Computed values

## triclinic CuFeBr₂I₂ (P1, No. 1), +2% biaxial strain in the (001) plane, other dimensions held
HSE06 results
remark: doubtful
hole mass (harmonic mean over directions): 2.499 m_e

## thortveitite-type Mg₂As₂O₇ (C2/m, No. 12), +1% uniaxial strain along [010]
PBEsol results
hole mass (harmonic mean over directions): 1.354 m_e
median energy of the optical transitions: 9.735 eV
energy relative to the unstrained cell: 0.295 meV/atom
uniaxial stress, positive in tension: 0.938 GPa

## LiFeBr2I2 (C2), -0.75% biaxial strain in the (001) plane
vdW-DF2 results
hole mass (harmonic mean over directions): 2.242 m_e
largest spin moment on one atom: 3.533 μB

## rhombohedral Al₄B₃P₃As₄ (R3m, No. 160)
AK13 results
hole mass (harmonic mean over directions): 0.356 m_e

## 2H-WTe₂ (P6₃/mmc, No. 194)
TM results
remark: doubtful
hole mass (harmonic mean over directions): 0.469 m_e

## monoclinic Cu₂ZnGa₂S₅ (Cm, No. 8), +1.2% biaxial strain in the (010) plane
PBEsol results
hole mass (harmonic mean over directions): 0.690 m_e
energy relative to the unstrained cell: 2.410 meV/atom
mean in-plane stress, positive in tension: 1.828 GPa

## monoclinic C₁₀H₈I₂N₂Pt (C2/c, No. 15)
HISS+SOC results
remark: doubtful
hole mass (harmonic mean over directions): 1.821 m_e

## monoclinic AuInGeSe₂S₂ (C2, No. 5), +0.8% uniaxial strain along [100]
r2SCAN results
remark: doubtful
hole mass (harmonic mean over directions): 1.248 m_e